Computed values

Crystal & System & Theory & Remark & Result \\
\hline
As dangling bond (backed by two Ga and one In) with added OH near the interface of Al2O3 on In0.5Ga0.5As(110) & 1.0 Å deep in In0.5Ga0.5As from interface 2, the bottom (110) face of In0.5Ga0.5As in contact with Al2O3 & r²SCAN & one site in one model; one charge is only metastable; a lower structure may be missing; the passivant also bonds to other atoms; the same calculation in HSE06 missed its lab check & defect transition level (0/-1) above EV of In0.5Ga0.5As 1.04 eV; defect transition level (0/-2) above EV of In0.5Ga0.5As 1.00 eV; defect transition level (-1/-2) above EV of In0.5Ga0.5As 0.96 eV \\
an In vacancy near the interface of pseudomorphic In0.5Ga0.5As on InP(001) & 5.1 Å into the In0.5Ga0.5As from interface 1, at a site bonded to 4 As & HSE & one site in one model; one charge is only metastable; the defect moves or rebonds away from this site; not converged with the cell's size; this method missed its lab check & defect transition level (+2/+1) above EV of In0.5Ga0.5As -0.24 eV; depth of the (+2/+1) level below the In0.5Ga0.5As conduction band minimum 0.75 eV; defect transition level (+2/+1) above EV of InP 0.23 eV; depth of the (+2/+1) level below the InP conduction band minimum 1.09 eV; defect transition level (+1/0) above EV of In0.5Ga0.5As 0.81 eV; depth of the (+1/0) level below the In0.5Ga0.5As conduction band minimum -0.30 eV \\